First-principles data

Formula	Space group	System	Method	Remark	Result
C diffusion along the Σ11 (113)[1-10] symmetric tilt grain boundary in bcc Mo	-	-	RPBE	the same calculation in r2SCAN missed its lab check	energy of the substitutional C above the most stable state of C there 1.85 eV; energy of the interstitial C above the most stable state of C there 0.00 eV
α-Al2O3	R-3c	Ca on Al's site next to Mg on Al's site, charge -1, spin 1/2, about C1 symmetry, nucleus: Al with 6 O at 1.82 to 1.98 Å, 1.92 Å from the atom with the most spin	PBEsol on HSE06 geometries	the isotropic part lacks core polarization	isotropic ²⁷Al hyperfine coupling a -13.5 MHz; axial ²⁷Al hyperfine coupling b (A∥ = a + 2b) 0.68 MHz